{"formula": "OH-terminated α-cristobalite SiO2(101) with 4.9 single Si-OH groups per nm²", "case": "band of the torsion of OH bonded to Hf (one mode per cell) at the reacting site before the step Hf-O-H* + GaMe3 → Hf-O-GaMe2* + CH4 (earlier: HfCl4 binds at O-H and loses Cl as HCl, then H2O replaces the grafted group's Cl with OH, releasing HCl (three times)), supercell cross-section 1.6 nm²", "xc": "r2SCAN+rVV10", "remark": "such values missed their lab check in r2SCAN+rVV10; less sure, as it couples to atoms that were held", "harmonic wavenumber [cm-1]": 429, "harmonic wavenumber with D in place of H [cm-1]": 328}